Calculated properties

With PET-OMat-S (machine-learned potential), we obtain for RuMn$_5$Nb$_6$ (#71) a formation energy of -0.15 eV per atom. Calculations on Mg2Cd8S6Te3Se (Pm) with HSE06 yield a formation energy of -0.76 eV per atom. Calculations on IrMg$_2$Ca (#63) with r²SCAN+SOC (remark: doubtful: it includes the strain energy of another functional's geometry) yield a formation energy of -0.35 eV per atom. Calculations on Au$_4$Pd$_3$Y (#71) with PET-OMAD-S (machine-learned potential) yield a formation energy of -0.47 eV per atom. Calculations on Ga$_2$In$_2$SeS$_3$ (#42) with PBEsol yield a formation energy of -0.52 eV per atom. With HSE06, we obtain for Pt$_4$Co$_5$ (#139) (remark: doubtful: it includes the strain energy of another functional's geometry) a formation energy of -0.31 eV per atom. Calculations on La$_3$As$_2$S (#164) with optPBE-vdW (remark: doubtful: it includes the strain energy of another functional's geometry) yield a formation energy of -1.88 eV per atom. Calculations on MnSr$_2$TeO$_6$ (#87) with PBEsol (remark: not the ground state) yield a formation energy of -2.08 eV per atom. With r²SCAN, we obtain for ZnRu$_2$La$_6$ (#12) a formation energy of -0.25 eV per atom. Calculations on Sn$_4$Pb$_4$S$_4$Te$_3$Se (#8) with r²SCAN yield a formation energy of -0.46 eV per atom. With PBEsol, we obtain for HgMgZn2Te4 (Pm) a formation energy of -0.43 eV per atom. Calculations on BiPtS (#198) with MS-B86bl (remark: doubtful: it includes the strain energy of another functional's geometry) yield a formation energy of -0.20 eV per atom.